We ran scalar-relativistic r²SCAN on an isolated neutral P–Te atom pair (Φ = V/V_C, with V_C the bare-nucleus Coulomb repulsion, lowest electronic state found) (remark: not checked against measurements) and found that its screening function (1.2 Å apart) is 0.00658, its screening function (1.3 Å apart) is 0.00476, its screening function (1.4 Å apart) is 0.00331, its screening function (1.5 Å apart) is 0.00217, its screening function (1.6 Å apart) is 0.00129 and its screening function (1.8 Å apart) is 0.000154. When an isolated pair of neutral Rb and Hg atoms (lowest electronic state found, the interaction energy over the bare nuclei's repulsion) is calculated with scalar-relativistic r²SCAN (remark: not checked against measurements), the screening function (0.8 Å apart) is 0.0126, the screening function (0.9 Å apart) is 0.00873, the screening function (1 Å apart) is 0.00610, the screening function (1.1 Å apart) is 0.00433, the screening function (1.2 Å apart) is 0.00311 and the screening function (1.3 Å apart) is 0.00227. We ran scalar-relativistic r²SCAN on an isolated pair of neutral Ne and Pt atoms (lowest electronic state found, the interaction energy over the bare nuclei's repulsion) (remark: not checked against measurements) and found that its screening function (0.6 Å apart) is 0.0340, its screening function (0.7 Å apart) is 0.0230 and its screening function (0.8 Å apart) is 0.0159. We ran scalar-relativistic r²SCAN on an isolated neutral Mg–Cl atom pair (Φ = V/V_C, with V_C the bare-nucleus Coulomb repulsion, lowest electronic state found) (remark: not checked against measurements) and found that its screening function (1.5 Å apart) is 0.00264, its screening function (1.6 Å apart) is 0.000972, its screening function (1.8 Å apart) is -0.00116 and its screening function (2 Å apart) is -0.00224. We ran scalar-relativistic r²SCAN on an isolated neutral K–Mn atom pair (Φ = V/V_C, with V_C the bare-nucleus Coulomb repulsion, lowest electronic state found) (remark: not checked against measurements) and found that its screening function (1.8 Å apart) is 0.00101, its screening function (2 Å apart) is 0.000656, its screening function (2.2 Å apart) is 0.000429, its screening function (2.4 Å apart) is 0.000263, its screening function (2.6 Å apart) is 0.000144 and its screening function (2.8 Å apart) is 6.64e-05. When an isolated pair of neutral P and V atoms (lowest electronic state found, the interaction energy over the bare nuclei's repulsion) is calculated with scalar-relativistic r²SCAN (remark: not checked against measurements; r2SCAN's free V atom has a configuration that isn't the lowest in CCSD(T)), the screening function (1.4 Å apart) is 0.00259, the screening function (1.5 Å apart) is 0.00138, the screening function (1.6 Å apart) is 0.000450, the screening function (1.8 Å apart) is -0.000674 and the screening function (2 Å apart) is -0.00114. We ran scalar-relativistic r²SCAN on an isolated neutral H–W atom pair (Φ = V/V_C, with V_C the bare-nucleus Coulomb repulsion, lowest electronic state found) (remark: not checked against measurements) and found that its screening function (0.07 Å apart) is 0.531, its screening function (0.1 Å apart) is 0.433, its screening function (0.125 Å apart) is 0.371, its screening function (0.15 Å apart) is 0.319, its screening function (0.2 Å apart) is 0.237 and its screening function (0.25 Å apart) is 0.180. We ran scalar-relativistic r²SCAN on an isolated neutral Zn–Sr atom pair (Φ = V/V_C, with V_C the bare-nucleus Coulomb repulsion, lowest electronic state found) (remark: not checked against measurements) and found that its screening function (0.6 Å apart) is 0.0377, its screening function (0.7 Å apart) is 0.0242, its screening function (0.8 Å apart) is 0.0159, its screening function (0.9 Å apart) is 0.0109, its screening function (1 Å apart) is 0.00774 and its screening function (1.1 Å apart) is 0.00559. We ran scalar-relativistic r²SCAN on an isolated pair of neutral Kr and Bi atoms (lowest electronic state found, the interaction energy over the bare nuclei's repulsion) (remark: not checked against measurements; lacks spin-orbit coupling, which matters here) and found that its screening function (3 Å apart) is 3.72e-05, its screening function (3.25 Å apart) is 1.8e-05, its screening function (3.5 Å apart) is 7.91e-06 and its screening function (3.75 Å apart) is 2.82e-06. We ran scalar-relativistic r²SCAN on an isolated neutral O–I atom pair (Φ = V/V_C, with V_C the bare-nucleus Coulomb repulsion, lowest electronic state found) (remark: not checked against measurements) and found that its screening function (1.8 Å apart) is -0.000790. We ran scalar-relativistic r²SCAN on an isolated neutral C–Na atom pair (Φ = V/V_C, with V_C the bare-nucleus Coulomb repulsion, lowest electronic state found) (remark: not checked against measurements) and found that its screening function (1.3 Å apart) is 0.00882, its screening function (1.4 Å apart) is 0.00618, its screening function (1.5 Å apart) is 0.00334, its screening function (1.6 Å apart) is 0.000982, its screening function (1.8 Å apart) is -0.00232 and its screening function (2 Å apart) is -0.00418. We ran scalar-relativistic r²SCAN on an isolated neutral P–Hg atom pair (Φ = V/V_C, with V_C the bare-nucleus Coulomb repulsion, lowest electronic state found) (remark: not checked against measurements) and found that its screening function (0.25 Å apart) is 0.160, its screening function (0.3 Å apart) is 0.123, its screening function (0.35 Å apart) is 0.0970, its screening function (0.4 Å apart) is 0.0772, its screening function (0.45 Å apart) is 0.0617 and its screening function (0.5 Å apart) is 0.0498. We ran scalar-relativistic r²SCAN on an isolated neutral V–Au atom pair (Φ = V/V_C, with V_C the bare-nucleus Coulomb repulsion, lowest electronic state found) (remark: not checked against measurements; r2SCAN's free V atom has a configuration that isn't the lowest in CCSD(T)) and found that its screening function (1 Å apart) is 0.00594, its screening function (1.1 Å apart) is 0.00408, its screening function (1.2 Å apart) is 0.00280, its screening function (1.3 Å apart) is 0.00192, its screening function (1.4 Å apart) is 0.00130 and its screening function (1.5 Å apart) is 0.000855. We ran scalar-relativistic r²SCAN on an isolated pair of neutral He and Cu atoms (lowest electronic state found, the interaction energy over the bare nuclei's repulsion) (remark: not checked against measurements) and found that its screening function (2 Å apart) is 0.000582, its screening function (2.2 Å apart) is 0.000430, its screening function (2.4 Å apart) is 0.000311, its screening function (2.6 Å apart) is 0.000219 and its screening function (2.8 Å apart) is 0.000152. We ran scalar-relativistic r²SCAN on an isolated neutral Ru–Pb atom pair (Φ = V/V_C, with V_C the bare-nucleus Coulomb repulsion, lowest electronic state found) (remark: not checked against measurements; lacks spin-orbit coupling, which matters here) and found that its screening function (1.1 Å apart) is 0.00413, its screening function (1.2 Å apart) is 0.00296, its screening function (1.3 Å apart) is 0.00211, its screening function (1.4 Å apart) is 0.00148, its screening function (1.5 Å apart) is 0.00102 and its screening function (1.6 Å apart) is 0.000693. When an isolated neutral Ne–Ca atom pair (Φ = V/V_C, with V_C the bare-nucleus Coulomb repulsion, lowest electronic state found) is calculated with scalar-relativistic r²SCAN (remark: not checked against measurements), the screening function (1.5 Å apart) is 0.00348, the screening function (1.6 Å apart) is 0.00241, the screening function (1.8 Å apart) is 0.00115, the screening function (2 Å apart) is 0.000591, the screening function (2.2 Å apart) is 0.000350 and the screening function (2.4 Å apart) is 0.000244. When an isolated pair of neutral Cu and Zr atoms (lowest electronic state found, the interaction energy over the bare nuclei's repulsion) is calculated with scalar-relativistic r²SCAN (remark: not checked against measurements), the screening function (0.6 Å apart) is 0.0367, the screening function (0.7 Å apart) is 0.0231 and the screening function (0.8 Å apart) is 0.0150. We ran scalar-relativistic r²SCAN on an isolated neutral Si–Ge atom pair (Φ = V/V_C, with V_C the bare-nucleus Coulomb repulsion, lowest electronic state found) (remark: not checked against measurements) and found that its screening function (1.1 Å apart) is 0.00742, its screening function (1.2 Å apart) is 0.00527, its screening function (1.3 Å apart) is 0.00363, its screening function (1.4 Å apart) is 0.00236, its screening function (1.5 Å apart) is 0.00139 and its screening function (1.6 Å apart) is 0.000659. We ran scalar-relativistic r²SCAN on an isolated neutral Si–Ru atom pair (Φ = V/V_C, with V_C the bare-nucleus Coulomb repulsion, lowest electronic state found) (remark: not checked against measurements) and found that its screening function (1.1 Å apart) is 0.00730, its screening function (1.2 Å apart) is 0.00476, its screening function (1.3 Å apart) is 0.00301, its screening function (1.4 Å apart) is 0.00180, its screening function (1.5 Å apart) is 0.000898 and its screening function (1.6 Å apart) is 0.000233. When an isolated pair of neutral F and Os atoms (lowest electronic state found, the interaction energy over the bare nuclei's repulsion) is calculated with scalar-relativistic r²SCAN (remark: not checked against measurements), the screening function (0.5 Å apart) is 0.0508, the screening function (0.6 Å apart) is 0.0329 and the screening function (0.7 Å apart) is 0.0211. When an isolated neutral Al–Mo atom pair (Φ = V/V_C, with V_C the bare-nucleus Coulomb repulsion, lowest electronic state found) is calculated with scalar-relativistic r²SCAN (remark: not checked against measurements), the screening function (1.8 Å apart) is 0.000600, the screening function (2 Å apart) is 0.000109, the screening function (2.2 Å apart) is -0.000202 and the screening function (2.4 Å apart) is -0.000338. We ran scalar-relativistic r²SCAN on an isolated neutral Hg–Tl atom pair (Φ = V/V_C, with V_C the bare-nucleus Coulomb repulsion, lowest electronic state found) (remark: not checked against measurements; lacks spin-orbit coupling, which matters here) and found that its screening function (1.2 Å apart) is 0.00222, its screening function (1.3 Å apart) is 0.00160, its screening function (1.4 Å apart) is 0.00113, its screening function (1.5 Å apart) is 0.000805, its screening function (1.6 Å apart) is 0.000564 and its screening function (1.8 Å apart) is 0.000269. We ran scalar-relativistic r²SCAN on an isolated neutral Sc–Ag atom pair (Φ = V/V_C, with V_C the bare-nucleus Coulomb repulsion, lowest electronic state found) (remark: not checked against measurements) and found that its screening function (0.25 Å apart) is 0.179, its screening function (0.3 Å apart) is 0.142, its screening function (0.35 Å apart) is 0.111, its screening function (0.4 Å apart) is 0.0890, its screening function (0.45 Å apart) is 0.0724 and its screening function (0.5 Å apart) is 0.0596. When an isolated pair of neutral Mg and Ge atoms (lowest electronic state found, the interaction energy over the bare nuclei's repulsion) is calculated with scalar-relativistic r²SCAN (remark: not checked against measurements), the screening function (0.5 Å apart) is 0.0694, the screening function (0.6 Å apart) is 0.0491, the screening function (0.7 Å apart) is 0.0342, the screening function (0.8 Å apart) is 0.0232, the screening function (0.9 Å apart) is 0.0160 and the screening function (1 Å apart) is 0.0113. We ran scalar-relativistic r²SCAN on an isolated neutral Mg–Sc atom pair (Φ = V/V_C, with V_C the bare-nucleus Coulomb repulsion, lowest electronic state found) (remark: not checked against measurements) and found that its screening function (0.15 Å apart) is 0.373, its screening function (0.2 Å apart) is 0.286, its screening function (0.25 Å apart) is 0.224, its screening function (0.3 Å apart) is 0.182, its screening function (0.35 Å apart) is 0.152 and its screening function (0.4 Å apart) is 0.125. We ran scalar-relativistic r²SCAN on an isolated neutral V–Cs atom pair (Φ = V/V_C, with V_C the bare-nucleus Coulomb repulsion, lowest electronic state found) (remark: not checked against measurements) and found that its screening function (0.3 Å apart) is 0.131, its screening function (0.35 Å apart) is 0.104, its screening function (0.4 Å apart) is 0.0836, its screening function (0.45 Å apart) is 0.0682, its screening function (0.5 Å apart) is 0.0552 and its screening function (0.6 Å apart) is 0.0361. When an isolated pair of neutral N and Sn atoms (lowest electronic state found, the interaction energy over the bare nuclei's repulsion) is calculated with scalar-relativistic r²SCAN (remark: not checked against measurements), the screening function (0.45 Å apart) is 0.0885, the screening function (0.5 Å apart) is 0.0729, the screening function (0.6 Å apart) is 0.0489, the screening function (0.7 Å apart) is 0.0334, the screening function (0.8 Å apart) is 0.0232 and the screening function (0.9 Å apart) is 0.0163. We ran scalar-relativistic r²SCAN on an isolated neutral Kr–Ir atom pair (Φ = V/V_C, with V_C the bare-nucleus Coulomb repulsion, lowest electronic state found) (remark: not checked against measurements) and found that its screening function (0.35 Å apart) is 0.0828, its screening function (0.4 Å apart) is 0.0651, its screening function (0.45 Å apart) is 0.0516, its screening function (0.5 Å apart) is 0.0408, its screening function (0.6 Å apart) is 0.0258 and its screening function (0.7 Å apart) is 0.0172. When an isolated pair of neutral K and V atoms (lowest electronic state found, the interaction energy over the bare nuclei's repulsion) is calculated with scalar-relativistic r²SCAN (remark: not checked against measurements; r2SCAN's free V atom has a configuration that isn't the lowest in CCSD(T)), the screening function (0.8 Å apart) is 0.0237, the screening function (0.9 Å apart) is 0.0168, the screening function (1 Å apart) is 0.0125, the screening function (1.1 Å apart) is 0.00916, the screening function (1.2 Å apart) is 0.00674 and the screening function (1.3 Å apart) is 0.00492. We ran scalar-relativistic r²SCAN on an isolated neutral He–Li atom pair (Φ = V/V_C, with V_C the bare-nucleus Coulomb repulsion, lowest electronic state found) (remark: not checked against measurements) and found that its screening function (0.6 Å apart) is 0.157, its screening function (0.7 Å apart) is 0.114, its screening function (0.8 Å apart) is 0.0809, its screening function (0.9 Å apart) is 0.0569, its screening function (1 Å apart) is 0.0400 and its screening function (1.1 Å apart) is 0.0283. We ran scalar-relativistic r²SCAN on an isolated neutral Zr–Cd atom pair (Φ = V/V_C, with V_C the bare-nucleus Coulomb repulsion, lowest electronic state found) (remark: not checked against measurements) and found that its screening function (0.7 Å apart) is 0.0242, its screening function (0.8 Å apart) is 0.0164, its screening function (0.9 Å apart) is 0.0112 and its screening function (1 Å apart) is 0.00777. We ran scalar-relativistic r²SCAN on an isolated pair of neutral Fe and As atoms (lowest electronic state found, the interaction energy over the bare nuclei's repulsion) (remark: not checked against measurements) and found that its screening function (0.6 Å apart) is 0.0366, its screening function (0.7 Å apart) is 0.0254, its screening function (0.8 Å apart) is 0.0175, its screening function (0.9 Å apart) is 0.0119, its screening function (1 Å apart) is 0.00809 and its screening function (1.1 Å apart) is 0.00545.